Calculated properties

When KRh2Sb2 [I4/mmm, tetragonal] is calculated with r2SCAN+rVV10, the formation energy is -0.52 eV/atom.
We ran r2SCAN+rVV10 on Lu5Bi3S12 [Pm, monoclinic] and found that its formation energy is -1.62 eV/atom.
We ran r2SCAN+rVV10 on In3AsTe3 [I-43m, cubic] and found that its formation energy is -0.38 eV/atom.
We ran HSE06 hybrid DFT on SrB5C2N2H3 [Cmc21, orthorhombic] and found that its formation energy is -0.59 eV/atom.
When TlLaTe2 [R-3m] is calculated with r2SCAN meta-GGA, the formation energy is -1.35 eV/atom.
We ran r2SCAN meta-GGA on Y4Rh3Pt9 [Pm-3m, cubic] and found that its formation energy is -0.92 eV/atom.
We ran r2SCAN+rVV10 on Se8S [C2] and found that its formation energy is 0.01 eV/atom.
We ran r2SCAN meta-GGA on Zn4Al6S13 [I-43m, cubic] and found that its formation energy is -1.05 eV/atom.